DFT results

CH₃C(O)O/Ru(101̄1) by rev-vdW-DF2 -> net Bader charge on the adsorbate -0.55 e, work function change on adsorption (one adsorbate per 0.93 nm²) -0.65 eV, highest harmonic wavenumber of the adsorbate 3073 cm-1
CN adlayer on Si-terminated Mo₃Si(110), supercell area of 1.35 nm² by rev-vdW-DF2 -> work function (0.7 per nm²) 4.85 eV, mean Bader charge per adsorbate (0.7 per nm²) -1.32 e, work function (5.9 per nm²) 6.17 eV, mean Bader charge per adsorbate (5.9 per nm²) -1.00 e
monoclinic iridium telluride IrTe₂ (#5), crystal structure from r2SCAN, cell edges b, a, c in order of increasing length by HSE06 + Boltzmann transport with a constant mean free path (remark: the same calculation in r2SCAN missed its lab check; without dispersion, so weakly bound layers or chains may lie too far apart; the mean Hall coefficient's sign depends on the scattering that is assumed; so anisotropic that a polycrystal's value can lie far from the mean) -> ordinary weak-field Hall coefficient at 295 K (negative if electron-like) (averaged over directions) 3.04 ×10⁻¹⁰ m³/C
(111) face of bare rhodium, ordered monolayer of the thiol C18H38S (R-SH → RS* + ½ H2, R = octadecyl), Γ = 4.02 molecules nm⁻², 1/cell by BEEF-vdW on rev-vdW-DF2 geometries (remark: this kind of calculation missed its lab check; such changes were mostly too negative) -> change in work function on coating -1.44 eV